DFT results

rev-vdW-DF2 gives the reaction Sc(N(CH3)2)3* → Sc(N(CH3)2)2* + N(CH3)2* on Al/Sc-terminated Al3Sc(111) precovered with 10.3 H per nm² (surface cell area 2.03 nm²) (remark: this method missed its lab check on clean surfaces' barriers; the surface itself rearranges) a transition-state energy relative to the adsorbed reactant of 0.96 eV.
PBEsol on r²SCAN geometries gives Zn migration by the vacancy mechanism in WC in P-6m2 (on C's site, paired with a vacancy of C) (remark: not checked against measurements; activation energies built on it missed their lab check) a migration barrier within the (001) plane of 2.81 eV, an Em (3D), upper bound of 5.89 eV and a highest transition-state energy among the impurity hops, referenced to the ground-state impurity–vacancy complex of 1.19 eV.
r2SCAN gives an O atom (bonded to 1 In, 1 Ga and 1 Zn; 3.77 Å from the defect) at an O vacancy (charge 0; the missing O was bonded to 2 In and 2 Zn; nearest metals In at 1.8 Å, In at 1.9 Å, Zn at 2.0 Å, Zn at 2.6 Å and Ga at 3.7 Å) in amorphous InGaZnO_x (In/Ga/Zn molar ratio 5/1/6) (remark: such values missed their lab check; a learned potential made the glass) a C_Q(¹⁷O) of 3.79 MHz and a quadrupole asymmetry parameter η of 0.60.
RPBE at r²SCAN's lattice predicts that the hafnium–hydrogen complex (Hf_{Y}–Hᵢ) in cubic O₃Y₂ (charge 0, C1 symmetry, local vibrational mode: the 2nd highest of 3) has a harmonic wavenumber of 1081 cm^-1.
HSE06 on r²SCAN geometries gives Si-doped GaAlAs₂ (P-4m2, 6.25% of Ga sites substituted, 6.8×10²⁰ cm⁻³) (ordered-alloy model without spin-orbit coupling, periodic arrangement of neutral dopant atoms, undoped bulk r2SCAN cell dimensions) (remark: not checked against measurements) a doping-induced valence band edge shift (aligned at the host cores) of -0.051 eV, a remaining spectral weight at the top of the valence band of 99 %, a percentage contribution of silicon to the valence band maximum (VBM) of 0.4 %, a conduction-band shift ΔEc relative to the undoped crystal, aligned at the host cores of -0.139 eV, an unfolded spectral weight of the conduction band minimum of 93 % and a percentage contribution of silicon to the conduction band minimum (CBM) of 4.9 %.
r²SCAN ΔSCF gives amorphous Ga-Zn-O with Ga:Zn = 2:1 (pristine, quenched model 3) (remark: such values missed their lab check; a learned potential made the glass) a shift in the mean binding-energy separation (O 1s minus Ga 2p) with respect to crystalline β-Ga₂O₃ of -0.10 eV and a change in the site-averaged binding-energy spacing ΔEB(O 1s − Zn 2p) on going from crystalline ZnO to the sample of -0.12 eV.
r²SCAN+rVV10 gives a free-standing (001) film of 6 cation layers cut from polar orthorhombic (Pca21) ZrO2 (polar axis c, 1×2 cell, with 2 × (OH⁻ added on the positive face and H⁺ added on the negative face), doped with 2 Y for Zr and 1 O vacancy per 53 Å² cell, dopants in the outermost cation layer at the polarization's negative face) (remark: not checked against measurements; includes a lasting rearrangement of the host) a dissolution energy of bixbyite Y₂O₃ with displaced host cations forming monoclinic ZrO₂ of -0.312 eV per Y.
PBEsol gives the band of the bend of OH bonded to Ga (one mode per cell) at the reacting site after the step O-H* + O-AlCl2* → (O)2AlCl* + HCl (earlier: AlCl3 monomer binds at O-H and loses Cl as HCl) on a-InGaZnO₄ with 6.9 surface OH sites per nm² (cell area 1.2 nm²) (remark: not checked against measurements; one small patch, and a learned potential made the glass; other bonds also changed, which the equation doesn't show; the product may have lower forms; rough, from few k-points) an IR band intensity per simulation cell (sum over both field directions parallel to the surface) of 97 km/mol.